Calculated properties

Within HSE06, Ir on Si's site in 3C-SiC (space group F-43m) (3C polytype, charge 0, spin 1/2, about Cs symmetry, nucleus: C with 4 Si at 1.88 to 1.89 Å, 4.77 Å from the atom with the most spin, mean of 2 alike, the 4th highest in isotropic coupling's size of 4 such) (remark: probably depends on the cell's size) is found to have an A_iso(¹³C) of 10.9 MHz, an axial component b of the carbon-13 hyperfine tensor (A∥ = a + 2b) of 0.69 MHz, an integrated spin magnetization in the atom's Voronoi volume of 0.008 electrons, a s contribution to the site's PAW-sphere spin magnetisation of 0.002 electrons and an atomic p spin population ρ_p (PAW sphere) of 0.003 electrons. Within r2SCAN+rVV10, the reaction Al* + F* + H2O(g) → Al(OH)* + HF(g) at a top Al atom (originally bonded to 5 F) on fivefold-coordinated site on the α-AlF3 (01-12) surface (surface unit cell of 1.92 nm²) (remark: not checked against measurements) is found to have an energy of reaction for ligand uptake of 0.09 eV. Within r2SCAN on HSE06 geometries, Mn replacing Si in sinoite (Si2N2O) (charge 0, spin 3/2, about C1 symmetry, nucleus: N with 2 Si at 1.71 to 1.72 Å and 1 Mn at 1.82 Å, 1.82 Å from the atom with the most spin) (remark: in a test radical the isotropic part was over 25% off the all-electron value) is found to have an isotropic part of the nitrogen-14 hyperfine tensor of -3.00 MHz and a ¹⁴N anisotropic hyperfine constant b (A∥ = a + 2b) of -1.32 MHz. the reaction Al(acac)I* → Al(acac)* + I* on Al-terminated NiAl(100) (acac: acetylacetonate) was studied in optB88-vdW//rev-vdW-DF2 (remark: the same calculation in rev-vdW-DF2 missed its lab check; close to its periodic image, so may depend on the cell's size), where its activation barrier relative to the adsorbed reactant equals 0.50 eV. the aqueous-phase reaction of [Ru(C2H3O2)(H2O)5]⁺ with C2H3O2⁻ giving [Ru(C2H3O2)2(H2O)4] + H2O (ligand, in any protonation state: acetate) was studied in ωB97M-V/SMD//B3LYP-D4 with no outer waters (remark: this method missed its lab check; the method's mean absolute error on like measurements is 9.3 log units), where its log stability constant (log₁₀ K) at 25 °C equals 7.6 and its standard molar Gibbs energy of reaction at 25 °C equals -43.5 kJ mol⁻¹. Within rev-vdW-DF2, SiH2Cl2(a) → SiH2Cl(a) + Cl(a) on Si-terminated TaSi2(10-12) predosed to a coverage of 7.9 Br atoms/nm² (1.53 nm² surface supercell) (remark: this method missed its lab check on clean surfaces' barriers; the layer has a lower arrangement that the search missed; the surface itself rearranges; the layer rearranges into a higher form than its reference, and a lower one may exist; may include a further rebuilding of the surface; only an estimate, as no saddle converged) is found to have an E_TS − E(gas-phase reactant) of 1.98 eV. Within transition-state theory on r2SCAN+rVV10, the reaction Al-O + H2 → Al-H + H-O of one molecule with one Al-O bond in amorphous HfAl2O5 (at one 1.79 Å bond picked as typical, with the attacked Al bonded to 4 O, and the leaving O to 2 Al and 2 Hf at angles of 107°, 109° and 110° to the bond) (remark: not checked against measurements; a learned potential made the glass; other bonds change too; may be several orders of magnitude too high; the search is unsure in glasses with a metal; the attacked bond doesn't fully break; no tunnelling or back reaction) is found to have a log₁₀ of the elementary-step rate constant in s⁻¹ once the molecule has reached the bond, at 25 °C of -4.4 and a log10 of the reaction rate per bond in s⁻¹ at 25 °C, in equilibrium with the gas at 1 bar of -41.2. Cu_Al at the Al core of the 90° Shockley partial dislocation in AlAs (space group F-43m, No. 216) (Burgers vector 1/6⟨112⟩, line along ⟨110⟩, glide plane (111), core structure: glide set, with the double-period reconstruction, one defect per 16.1 Å of line) was studied in HSE06 on r2SCAN geometries (remark: not checked against measurements; includes the potential of a charged line, which depends on the cell), where its charge transition level ε(+2/+1) at the dislocation core, relative to the bulk VBM equals 1.15 eV and its charge transition level ε(+1/0) at the dislocation core, relative to the bulk VBM equals 1.20 eV. Within r2SCAN + T-matrix and Boltzmann transport, As replacing O in monoclinic HfO2 (space group P21/c, No. 14) (O_3c site, defect charge +5, As relaxed to an interstitial-like position next to the vacated site, n_def = 1×10²⁰ cm⁻³, without scattering by free carriers, averaged over x, y and z) (remark: this method missed its lab check on dopants that give free carriers; the defect's scattering is probably a little low; the host's anharmonic force constants fit less well than usual) is found to have a lattice thermal conductivity (T = 300 K, boundary mean free path Λ_b = 20 nm) of 3.96 W/m-K, a lattice thermal conductivity (T = 300 K, boundary mean free path Λ_b = 100 nm) of 5.47 W/m-K and a lattice thermal conductivity (T = 300 K, boundary mean free path Λ_b = 1000 nm) of 7.36 W/m-K. Within DD-PBE0 on HSE06 geometries, N on O's site next to Nb on Zr's site in monoclinic ZrO2 (space group P21/c) (charge +1, spin 1/2, on the O site with 3 Zr at a mean 2.09 Å, about C1 symmetry, nucleus: Zr with 6 O at 2.06 to 2.25 Å and 1 N at 2.19 Å, 2.19 Å from the atom with the most spin) (remark: hardly checked against measurements for such a metal; this charge is never the stable one; the isotropic part is numerically unsure by about 3 MHz; the isotropic part lacks core polarization) is found to have an a_iso(⁹¹Zr) of 11.1 MHz. Cl2 on θ-TaN(0001) capped by one full layer of NH standing in for the next N layer (coverage 1.12 per nm², reacted: split into 2 × Cl (unbound), 1 Cl-Cl bond opened) was studied in vdW-DF2 (remark: not checked against measurements; an idealized termination; other products may be lower), where its reactive adsorption energy relative to the gas-phase molecule (negative = exothermic) equals -1.43 eV. TS2 for cleavage of the Si–O bond of the SiO2 model cluster Si(OSiH3)F2-OSiH3 by H3PO4 in water (no further explicit waters, etchant at 1 mol/L, associative path; at this point: Si-O breaks and H transfer) was studied in ωB97M-V/SMD//B3LYP-D4, where its Wiberg bond index (WBI) for the Si-O bond to the departing group equals 0.46, its intrinsic atomic orbital (IAO) charge on the Si center equals 1.99 e and its net atomic charge of the leaving O from IAO population analysis equals -0.94 e. the protonolysis reaction Hf(CH3O)4(g) + HBr(g) → Hf(CH3O)3Br(g) + CH3OH(g) was studied in ωB97M-V on a saddle from the learned potential OrbMol-v2 (remark: not checked against measurements; DFT didn't confirm this saddle), where its relative electronic energy ΔE of the singlet TS (separated reactants as zero) equals -25.1 kJ mol⁻¹. Ga(OH)2(H2O)-OGa(OH)2(H2O) + NH2OH(aq) (Ga–O cleavage, attack via the etchant's O, Ga2O3 cluster model) (plus 3 explicit H2O, etchant conc. 1 M, route beginning with attachment of the incoming group to the metal) was studied in LC-ωPBE-D3(BJ)/SMD//B3LYP-D4 (remark: this method missed its lab check; the metal has fewer neighbors than in many solids, so may react far more easily than its film; the metal may hold too few waters; ωB97M-V's barriers on metals are below measured ones; forms with a further bridge, which can be much lower, were left out), where its activation free energy at 25 °C (largest rise from the reactants or any earlier minimum) equals 29.3 kJ mol⁻¹ and its log₁₀(k_TST/s⁻¹) per bond (25 °C, [etchant] = 1 M) equals 7.7. B/MgO(100) (single adatom, bare surface) was studied in PBEsol (remark: not checked against measurements), where its E_ads (vs. isolated atom, negative = bound) equals -2.838 eV. A Br atom (in Br3Sn; bonded to Sn) of the adsorbed product of the step O-H* + SnBr4 → O-SnBr3* + HBr on hydroxylated w-ZnO(0001) with a bridging OH coverage of 5.6 nm⁻² (surface concentration Γ = 0.92 nm⁻²) was studied in HSE06 ΔSCF on r2SCAN+rVV10 geometries (remark: its lab check passed, but had no case like this; the slab has an unscreened polarization field; the slab's own field lowers the top's lines by roughly 0.2 eV against the substrate's; the product may have lower forms; less sure, as electrons probably drifted into a level that the hole pulls down), where its Br 3d5/2 core ionization energy (relative to the vacuum level of the surface with no adsorbate, calibrated using one experimental peak) equals 72.87 eV.